formula & case & functional & remark & Fermi-level-independent charge state in the band gap of amorphous InGaZnO4 [e] \\
\hline
an O vacancy with added 2 F near the interface of amorphous SiO2 on amorphous InGaZnO4 (model 2) & 5.7 Å into the amorphous SiO2 from interface 1 & HISS & one site in one model; shallow levels aren't counted & 0.00 \\
near-interfacial V_O in an amorphous Al2O3/InGaZnO4 bilayer, both layers amorphous & z = 5.1 Å into a-Al2O3 (z = 0 at interface 1), bonding neighbors: 4 Al & hybrid DFT (HSE06) & one site in one model; shallow levels aren't counted; a nearby site is lower; a lower state of another sort isn't counted; a lower structure may be missing & 2 \\
Al on Ga's site near the interface of amorphous HfO2 on amorphous InGaZnO4 & 6.4 Å into the amorphous InGaZnO4 from interface 1 & HISS & one site in one model; shallow levels aren't counted & 0.00 \\